First-principles data

amorphous phase of In-Ga-Zn-O with 3:2:1 cation stoichiometry, O atom (bonded to 2 In and 1 Ga; 3.86 Å from the defect) at an O vacancy (charge +2; the missing O was bonded to 1 In and 2 Ga; nearest metals Ga at 1.9 Å, Ga at 2.1 Å, In at 2.1 Å, In at 3.3 Å and Ga at 3.5 Å); LAK on r2SCAN geometries (remark: such values missed their lab check; a learned potential made the glass; includes a lasting rearrangement of the glass; the sign means little, as η is near 1); electric quadrupole coupling constant C_Q of the O-17 nucleus 5.17 MHz
Ta substituted at the Nb position in non-crystalline Ni60Nb40, site-averaged; PBEsol on r2SCAN geometries (remark: not checked against measurements; a learned potential made the glass; only 2 sites gave a value; sites were chosen for an easy hop of the host's atom); vacancy binding energy, Eb, with a neighbouring Nb vacancy (positive if attractive) 0.00 eV; energy barrier for hopping into an adjacent Nb vacancy 0.97 eV
amorphous phase of In-Ga-Zn-O with 5:1:6 cation stoichiometry, Zn atom (with a share of the trapped electrons; neighbours O at 1.93, 2.02 and 2.14 Å; nearest metal Zn at 2.36 Å; 4.3 Å from the defect) at interstitial H (charge -1; as a hydroxyl; nearest metals Zn at 2.3 Å, In at 2.5 Å, Ga at 2.8 Å, In at 3.0 Å and Zn at 3.2 Å); LAK ΔSCF on r2SCAN geometries (remark: not checked against measurements; a learned potential made the glass; it may ionize in a larger cell; metals trap two of the electrons, and in HSE06 such forms are almost never as stable as charge +1; includes a lasting rearrangement of the glass; without the cell's charged background, about 0.2 eV higher per unit of positive charge); core-electron binding energy shift ΔCEBE of Zn 2p from the Zn mean in the defect-free film -0.28 eV
clean (111) facet of Cu2O, ordered monolayer of the carboxylic acid C7HF5O2 (R-COOH → RCOO* + H*, R = pentafluorophenyl, H* on a surface anion); r2SCAN+rVV10 on rev-vdW-DF2 geometries (remark: not checked against measurements; a non-stoichiometric surface may be more stable; a small difference, which magnifies errors; at one density or more, includes a rearrangement of the surface; at one density or more, protons moved, so the layer isn't quite the equation's product); grafting energy per additional molecule between grafting densities of 2.15 and 3.23 nm⁻² (negative = favourable) -2.4 eV
IrF6 on Ir(211) with 7.3 preadsorbed CO per nm², surface cell area 1.09 nm²; r2SCAN+rVV10//rev-vdW-DF2 (remark: the same calculation in rev-vdW-DF2 missed its lab check on clean surfaces; the layer has a lower arrangement that the search missed); binding energy to the surface (negative if bound) -3.17 eV
polar orthorhombic (Pca21) Hf0.5Zr0.5O2 with Gd on 6.25% of the cation sites, Si on 3.12% of the cation sites and compensating vacancies on 1.56% of the O sites, stress-free, one quasi-random Zr15Hf14Gd2SiO63 cell; LDA; average clamped static dielectric constant 24.6; κ along the long axis a (static, fixed strain) 20.8; εb at fixed strain (static) 25.9; static dielectric constant parallel to the polarization axis c at constant strain 27.1
IrSi in Pnma, interstitial Al; RPBE on r2SCAN geometries (remark: not checked against measurements); dissolution energy of Al, referenced to bulk Al 1.17 eV
gas-phase ligand-exchange reaction MoF6 + Ga(CH3)3 → Mo(CH3)F5 + Ga(CH3)2F; ωB97X-D3(BJ); first reactant's reacting Mo–F bond length 1.82 Å; MBO of the reacting Mo–F bond in reactant 1 0.97; atomic charge of Mo in the first reactant from Hirshfeld population analysis 1.15 e; separation between the Ga and C atoms of the second reactant's reacting bond 1.97 Å; Ga-C Mayer BO (reacting bond, reactant 2) 1.03; Hirshfeld partial charge on the Ga atom of the second reactant 0.52 e
amorphous indium gallium oxide with an atomic In:Ga ratio of 2:1, O atom (bonded to 2 In and 1 Ga; 2.75 Å from the defect) at interstitial H (charge -1; as a hydroxyl; nearest metals In at 2.6 Å, In at 2.6 Å, Ga at 2.8 Å, Ga at 2.9 Å and In at 2.9 Å); LAK on r2SCAN geometries (remark: such values missed their lab check; a learned potential made the glass; it may ionize in a larger cell; metals trap two of the electrons, and in HSE06 such forms are almost never as stable as charge +1; includes a lasting rearrangement of the glass); electric quadrupole coupling constant C_Q of the O-17 nucleus 4.56 MHz
amorphous Ga2O3, O atom (neighbours Ga at 1.86 Å (which has 4 O), Ga at 1.88 Å (4 O), Ga at 1.91 Å (4 O); 3.26 Å from the defect) at an O vacancy holding one H (charge +1; as H on metal; the missing O was bonded to 3 Ga; nearest metals Ga at 1.9 Å, Ga at 2.1 Å, Ga at 2.1 Å, Ga at 3.0 Å and Ga at 3.2 Å); LAK ΔSCF on r2SCAN geometries (remark: not checked against measurements; a learned potential made the glass; without the cell's charged background, about 0.2 eV higher per unit of positive charge); core-electron binding energy shift ΔCEBE of O 1s from the O mean in the defect-free film 0.36 eV
parallel-stacked MoSi2N4 bilayer on the sliding path from AbBcBbA BcCaCcB to AbBcBbA CaAbAaC stacking, anion sites in capitals, lowest plane first, at a biaxial strain of -2%; rev-vdW-DF2 (remark: the same calculation in r2SCAN+rVV10 missed its lab check); shear domain-wall width w from the Frenkel-Kontorova (FK) model 7.95 nm
gallium nitride (GaN), complex of In at the Ga position and Si at the Ga position (In_Ga–Si_Ga), charge +1, atom: N with 1 Si at 1.76 Å, 2 Ga at 1.99 to 2.00 Å and 1 In at 2.15 Å, 1.8 Å from the defect; r²SCAN; ground-state partial charge on nitrogen from Bader analysis -1.85 e; defect-induced change in the Bader charge on nitrogen -0.24 e
5-atom Re cluster on θ-TaN(0001) with a full layer of NH in the sites of the next N, most stable configuration found, no reaction with the surface; PBEsol (remark: the same calculation in r2SCAN+rVV10 missed its lab check; rests on an intact structure that is metastable against reacting with the surface; an idealized termination); energy gain per atom on clustering of isolated adatoms (positive if clustering is favourable) 1.35 eV; detachment energy of one atom to an isolated adatom 1.83 eV; ΔE per atom relative to bulk metal 3.36 eV; average energy per atom needed to remove all atoms of the cluster from the surface to vacuum as free atoms 5.43 eV; energy cost of dividing into two surface-bound clusters with 3 and 2 atoms 1.40 eV
4H-SiC in P63mc, Ti on Si's site next to interstitial O, 4H polytype, charge -1, spin 1/2, on the quasi-cubic site of Si, about Cs symmetry, nucleus: C with 4 Si at 1.86 to 1.90 Å, 4.68 Å from the atom with the most spin, mean of 2 alike; HSE06 (remark: this charge is never the stable one; sensitive to the k-mesh); A(¹³C) principal value (smallest in magnitude) 21.6 MHz; intermediate-magnitude principal value of the ¹³C hyperfine tensor 21.8 MHz; ¹³C hyperfine principal value Azz (largest in magnitude) 24.4 MHz; core contribution to A_iso(¹³C) -0.28 MHz
clean Ag(111), surface Ag atom (bonded to H and 9 Ag; level with the adsorbate-free surface's top heavy atom; one of 4 alike) beside the adsorbed product of the step H2 → H* + H* (H2 dissociates at a bond to H), adsorbate coverage of 0.87 per nm²; RPBE ΔSCF on r2SCAN+rVV10 geometries (remark: the product may have lower forms); Ag 3d5/2 binding energy (referenced to the Fermi level, calibrated to one measured line) 368.28 eV; Ag 3d5/2 BE shift from the substrate signal -0.04 eV
AlAs4In3 in P-43m, Sr at the In position (Sr_In), ordered structure, atoms exchanged with the bulk elements; r2SCAN+rVV10 with HSE06 band edges (remark: not checked against measurements); formation energy ΔEf with the Fermi level at the center of the bandgap 0.27 eV; ground-state defect charge for EF − EV = Eg/2 -1 e
C on O's site with added H near the interface of amorphous HfO2 on amorphous InGaZnO4, 6.1 Å into the amorphous InGaZnO4 from interface 1; HISS (remark: one site in one model; one charge is only metastable; the passivant doesn't stay bonded at the defect; includes a wider rearrangement of the stack; an unsure charge correction; its depth differs with its charge; the same calculation in HSE06 missed its lab check); defect level (+5/+4) above EV of a-InGaZnO4 5.39 eV
clean Ru(0001), band of the C-O stretch of CO bonded to W (the higher in wavenumber of 2 such; one mode per cell) at the reacting site after the step W(CO)6 → W(CO)5* + CO*, cell area 1.0 nm²; rev-vdW-DF2 (remark: the product may have lower forms); mean length of the bonds involved in the stretch 1.152 Å
interstitial H near the HfO2/GaN(0001) interface, a-HfO2/GaN(000-1) (N face) interface 2, 4.6 Å into the a-HfO2, 1 O bonded at q = +1, 3 Hf bonded at q = -1; HSE06 (remark: one site in one model; this method missed its lab check; includes rebonding); configuration coordinate displacement ΔQ for the +1/-1 transition 16.9 amu^½ Å
amorphous Si3N4 with 4.3 F and 4.3 NH per nm², etch step (*N)SiF3 + Cl(g) → *N• + SiClF3(g) (Cl• breaking the last Si-N back bond, from the Si side; once the site has reacted with 2 HF), initial Si site coordination: 3 F at 1.57/1.58/1.58 Å + 1 N at 1.67 Å, A_cell = 1.16 nm²; HSE06-D3(BJ)//r2SCAN+rVV10 (remark: not checked against measurements; its edge-sharing tetrahedra may be unusually reactive; one patch of a glass that a learned potential made; one site of one small amorphous model; the product is barely a minimum; the surface is metastable, as it has a lower form); product desorption energy 0.47 eV
amorphous phase of In-Ga-Zn-O with 1:1:2 cation stoichiometry, O atom (neighbours Ga at 1.82 Å (which has 4 O), Zn at 1.93 Å (4 O), Ga at 1.93 Å (4 O); 2.91 Å from the defect) at an O vacancy (charge 0; the missing O was bonded to 2 In and 1 Ga; nearest metals Ga at 1.5 Å, In at 1.7 Å, In at 2.2 Å, Ga at 3.3 Å and Ga at 3.5 Å), 1 eV broadening, energies calibrated against the measured ZnO peak; r2SCAN with half a core hole (remark: such values missed their lab check; a learned potential made the glass); O K-edge XANES onset energy at σ = 0.25 Mb 532.20 eV; intensity-weighted mean energy of the O K-edge absorption (528–548 eV) 539.14 eV; photon energy of the 1st of 2 absorption maxima at the oxygen K edge 536.6 eV; energy of the 2nd of 2 peaks in the O K-edge XANES 541.8 eV
SiHCH3* dissociation into CH3* + SiH* on the silicon-terminated (210) surface of HfSi (b < c < a setting); harmonic transition-state theory on RPBE//rev-vdW-DF2; log10 kf(200 °C) in s⁻¹ 0.8; log10 kf(300 °C) in s⁻¹ 3.0; log10 kf(400 °C) in s⁻¹ 4.5; log10 of the site-normalized backward rate constant in s⁻¹ at unit coverages, 300 °C 13.1
Hf(NEtMe)4 adsorbed on bare Al(111), coverage 0.69 per nm², intact; rev-vdW-DF2 (remark: the same calculation in r2SCAN+rVV10 missed its lab check); ΔE_ads (negative means binding) -1.52 eV
monoclinic (P21/c) HfO2 with Y on 12.5% of the cation sites and W on 6.25% of the cation sites, stress-free, one quasi-random Hf26Y4W2O64 cell; PBEsol (remark: not checked against measurements); minimum pseudocubic lattice parameter 5.127 Å; middle pseudocubic lattice parameter 5.199 Å; largest pseudocubic lattice parameter 5.287 Å